First-principles data

VTiO$_{4}$ (space group Pmc2$_{1}$) | r²SCAN | largest single-site spin moment (m$_{max}$) 0.800 Bohr magnetons
La2ScPt4Ga3 (space group P-4m2), neutral C interstitial, 30-atom cell, from the pure elements | HSE (remark: doubtful: it includes the strain energy of another functional's geometry) | E$_{f}$ 1.3 eV
Mg$_{2}$C$_{3}$ (space group Pnnm), Sb-for-Mg substitution, substitution level 1/12 | HSE | calculated largest eigenvalue gap in the neighborhood of the Fermi level 0.989 eV | calculated E$_{LUMO}$ − E$_{HOMO}$ 0.000 eV
V11Ir (space group C2/m), neutral V vacancy (site 2 of 5), 24-atom cell | SOGGA | electronic density of states near the Fermi level (within about 0.4 eV) 1.311 states/eV per atom
Pb2SnS3 (space group Pmmn), (010) surface, 12.4 Å film | LDA | E$_{vac}$ − E$_{CBM}$ 3.5 eV
MnAgO$_{2}$ (space group C2/m), (100) slab, 10.7 Å thin film | TM (remark: not the ground state) | E$_{vac}$ − E$_{CBM}$ 4.2 eV
Pt$_{7}$CaSr$_{2}$Si$_{2}$ (space group C2/m), K-for-Sr substitution, substitution level 1/6 | r²SCAN | a-axis length 9.722 Å | cell length b 5.612 Å | unit-cell edge length c 8.854 Å | ⟨d⟩ from the doped site to its 16 NNs 3.362 Å | change in average atomic volume 0.118 %
Ga4TeSe2S (space group Pm) | r2SCAN+D3(BJ) | hole effective mass (harmonic mean over directions) 0.347 m_e | shear modulus (VRH average) 15.99 GPa | Young's modulus E in the Hill approximation 39.99 GPa | Hill-averaged Poisson ratio 0.251